Simulation summary

TeSe2 (C2/m), -4.5% biaxial strain in the (100) plane / r2SCAN+D3(BJ) / average volume per atom 30 A^3/atom
AlB2-type CrB2, +1.5% shear strain between [1-100] and [11-20] / HISS / magnetic moment per atom 0.8 μB per atom